DFT results

Within r2SCAN, neutral vanadium on the Mg site (site 2 of 3) in CaMg6VO8 (space group P4/mmm, tetragonal) (32-atom cell) is found to have a net spin moment of the cell of 9 μB and a largest spin moment on one atom of 2.385 μB.
Within HSE06, Te on the P site (site 3 of 3) in Al3NP2 (space group P-4m2, tetragonal) (1 in 16) (remark: doubtful) is found to have a net spin moment of the cell of 0.250 μB and a largest spin moment on one atom of 0.004 μB.
Pb substituting for Na in Na2HgSe2 (space group I4/mmm) (1 in 10) was studied in SCAN, where its net spin moment of the cell equals 1 μB and its largest spin moment on one atom equals 0.176 μB.
The neutral P self-interstitial in Al7P4As3 (space group P1, triclinic) (28-atom cell) was studied in SCAN+rVV10, where its net spin moment of the cell equals 1 μB and its largest spin moment on one atom equals 0.170 μB.
Fe on the Bi site (3-fold site) in laitakarite (Bi4Se3) (25% Fe) was studied in PBEsol+SOC (remark: doubtful: the moment doesn't fit the electron count, so bands are partly filled on this k-mesh), where its net spin moment of the cell equals 2.624 μB, its largest spin moment on one atom equals 2.689 μB and its largest orbital moment on one atom, in size equals 0.189 μB.
Within HISS, Sb on the Mg site in MgV2O4 (space group Imma, orthorhombic) (1 in 4) is found to have a net spin moment of the cell of 17 μB and a largest spin moment on one atom of 1.869 μB.
Within LDA, Bi on the Sn site in 1T-SnS2 (1 in 9) (remark: doubtful) is found to have a net spin moment of the cell of 0.000 μB and a largest spin moment on one atom of 0.000 μB.
A neutral H interstitial in LiF2H (space group P63/mmc) (32-atom cell) was studied in Hartree-Fock, where its net spin moment of the cell equals 1 μB and its largest spin moment on one atom equals 0.435 μB.
Bi substituting for Te (next to 3 Hg and 1 Zn) in MgHg2ZnTe4 (space group R3m) (1 in 16) was studied in PBEsol (remark: doubtful: the moment doesn't fit the electron count, so bands are partly filled on this k-mesh), where its net spin moment of the cell equals 0.630 μB and its largest spin moment on one atom equals 0.099 μB.
Mn substituting for Cd in Cd2GeAs4 (space group Pnma) (1 in 8) was studied in PBEsol+SOC (remark: doubtful: the moment doesn't fit the electron count, so bands are partly filled on this k-mesh), where its net spin moment of the cell equals 4.885 μB, its largest spin moment on one atom equals 4.079 μB and its largest orbital moment on one atom, in size equals 0.009 μB.
Neutral Li on the Ti site in Li2TiO3 (space group C2/c, monoclinic) (36-atom cell) was studied in r2SCAN, where its net spin moment of the cell equals 3 μB and its largest spin moment on one atom equals 0.558 μB.
Within BEEF-vdW, B on the O site (site 2 of 3) in WAlO4 (space group C2/m, monoclinic) (1 in 24) is found to have a net spin moment of the cell of 1 μB and a largest spin moment on one atom of 0.686 μB.
Within r2SCAN, Sb substituting for Ti in Rb2Cu2TiS4 (space group P42/mcm) (1 in 4) (remark: doubtful) is found to have a net spin moment of the cell of 0.333 μB and a largest spin moment on one atom of 0.093 μB.
A neutral In-site vacancy (site 4 of 5) in In5GaAs3Sb3 (space group P3m1, trigonal) (36-atom cell) was studied in PBEsol (remark: doubtful), where its net spin moment of the cell equals 0.362 μB and its largest spin moment on one atom equals 0.047 μB.
Ni on the Al site (4-fold site) in theta-Al2O3 (1 in 16) was studied in PBEsol, where its net spin moment of the cell equals 3 μB and its largest spin moment on one atom equals 1.787 μB.
Within PBEsol+SOC, Gd substituting for Ta in LaTaO4 (space group Cmc21) (1 in 4) is found to have a net spin moment of the cell of 6.954 μB, a largest spin moment on one atom of 6.728 μB and a largest orbital moment on one atom, in size of 0.018 μB.